Crystal  Symmetry  Case  Functional  Remark  Result
hafnia  Pca21, No. 29  V_O-Si_Hf associate, charge -1, spin 1/2, on the O site with 3 Hf at a mean 2.10 Å, about C1 symmetry, nucleus: O with 3 Hf at 2.02 to 2.09 Å, 3.05 Å from the atom with the most spin  r2SCAN on HSE06 geometries  the electron may be partly the host's own; the sign means little, as η is near 1  ¹⁷O quadrupole coupling constant -0.94 MHz
α-aluminum oxide  R-3c, No. 167  Ge_Al-Cl_O associate, charge +1, spin 1/2, about C1 symmetry, nucleus: O with 3 Al at 1.86 to 1.97 Å and 1 Ge at 2.21 Å, 2.21 Å from the atom with the most spin  r2SCAN on HSE06 geometries  this charge is never the stable one; the sign means little, as η is near 1  ¹⁷O quadrupole coupling constant -1.95 MHz
beta-gallium(III) oxide  C2/m, No. 12  Hf_Ga-Be_Ga associate, charge +1, spin 1/2, on the Ga site with 4 O at a mean 1.84 Å and the Ga site with 6 O at a mean 2.00 Å, about C1 symmetry, nucleus: O with 1 Be at 1.61 Å and 2 Ga at 1.83 to 1.95 Å, 2.67 Å from the atom with the most spin  r2SCAN on HSE06 geometries  -  ¹⁷O quadrupole coupling constant 5.08 MHz; N↑ − N↓ in the atom's Voronoi cell 0.037 electrons
HZO  Pc, No. 7  W_Hf-Al_Hf associate, polar orthorhombic phase, Hf and Zr in alternate (001) planes, charge -2, spin 3/2, about C1 symmetry, nucleus: O with 2 Zr at 2.01 to 2.14 Å and 1 W at 2.07 Å, 2.07 Å from the atom with the most spin  r2SCAN on HSE06 geometries  the sign means little, as η is near 1  ¹⁷O quadrupole coupling constant -2.07 MHz
ZrSiO4  I41/amd  N on O's site, charge +3, spin 1, about C1 symmetry, nucleus: O with 1 Si at 1.63 Å and 2 Zr at 2.12 to 2.35 Å, 2.7 Å from the atom with the most spin  r2SCAN on HSE06 geometries  this charge is never the stable one; a lower, rearranged state exists  ¹⁷O quadrupole coupling constant -2.76 MHz; N↑ − N↓ in the atom's Voronoi cell 0.027 electrons
rock-salt magnesium oxide  -  Pt_Mg center, charge -1, spin 1/2, about D4h symmetry, nucleus: O with 5 Mg at 1.99 to 2.13 Å and 1 Pt at 2.25 Å, 2.25 Å from the atom with the most spin, mean of 4 alike  r2SCAN on HSE06 geometries  -  ¹⁷O quadrupole coupling constant -2.50 MHz; N↑ − N↓ in the atom's Voronoi cell 0.075 electrons
monoclinic zirconium dioxide  P21/c, No. 14  N_O-Hf_Zr associate, charge +2, spin 1/2, on the O site with 3 Zr at a mean 2.09 Å, about C1 symmetry, nucleus: O with 1 Hf at 2.06 Å and 2 Zr at 2.08 to 2.13 Å, 2.71 Å from the atom with the most spin  r2SCAN on HSE06 geometries  -  ¹⁷O quadrupole coupling constant -0.84 MHz; N↑ − N↓ in the atom's Voronoi cell 0.029 electrons